Calculated properties

cesium borohydride (CsBH4) (space group F-43m) by HLE16 -> calculated lowest direct band-gap energy E_dir 7.332 eV
SrSbAsO6(11-20) (space group P312), d_slab = 10.2 Å by HSEsol -> calculated lowest direct band-gap energy E_dir 4.176 eV
sodium peroxide (NaO) (space group Cmce), (1 1 0) surface plane, d_slab = 10.7 Å by r²SCAN -> calculated lowest direct band-gap energy E_dir 2.578 eV
gold(I) iodide (AuI) (space group C2/m), 2D sheet, 4L by LDA -> calculated lowest direct band-gap energy E_dir 1.275 eV